Computed values

We ran r²SCAN ΔSCF on r²SCAN+rVV10 geometries on an N atom (in C6H19GaN3; bonded to H, 2 C and Ga; donating an H bond to O) of reacted Ga(NMe2)3 (turned into C6H19GaN3 (with H from the slab, on O)) on α-cristobalite SiO<sub>2</sub> (101) with silanol number α<sub>OH</sub> = 4.9 nm⁻² (single silanols) (adsorbed at an areal density of 0.61/nm²) (remark: its lab check passed, but had no case like this; other products may be lower) and found that its N 1s binding energy (referenced to the vacuum level of the adsorbate-free surface, calibrated to one measured line) is 406.40 eV. We ran r²SCAN ΔSCF on r²SCAN+rVV10 geometries on a surface N atom (bonded to 2 Si, and to O of the adsorbate; 0.2 Å below the adsorbate-free surface's top heavy atom) beside reacted O3 (split into O (on Si) and O2 (on N and Si)) on adsorbate-free β-Si<sub>3</sub>N<sub>4</sub>(0001) (adsorbed at an areal density of 0.67/nm²) (remark: its lab check passed, but had no case like this; the surface is metastable, as it has a lower form; other products may be lower; less sure, as electrons probably drifted into a level that the hole pulls down) and found that its N 1s binding energy (referenced to the vacuum level of the adsorbate-free surface, calibrated to one measured line) is 405.22 eV, its nitrogen 1s core-electron binding energy shift (ΔCEBE) from the same level in the substrate is 2.58 eV and its core-hole screening contribution to the N 1s BE shift relative to the substrate signal is -0.22 eV.